huntite-type LaSc₃B₄O₁₂, germanium-for-boron substitution (Ge(B)) (site 1 of 2), 25% Ge
functional: HSE
theoretical largest E_g near the Fermi energy: 2.735 eV
theoretical energy of the lowest unoccupied state relative to the highest occupied state: 2.060 eV
total spin magnetic moment of the cell: 1 μB
largest local spin magnetic moment μ_spin: 0.350 μB